First-principles data

β-silicon nitride, In atom occupying a Si lattice site, q = -3, In relaxed off-site to a vacancy–interstitial-like geometry, no electron–phonon scattering, defect density 1e20 cm⁻³, isotropic average by HSE06 (partly with r2SCAN force constants) + T-matrix and Boltzmann transport (remark: the same calculation in r2SCAN missed its lab check on dopants that give free carriers; the defect's scattering is probably a little low; this method makes the pure crystal's conductivity far too high) -> excess thermal resistivity at 300 K 12 m K/kW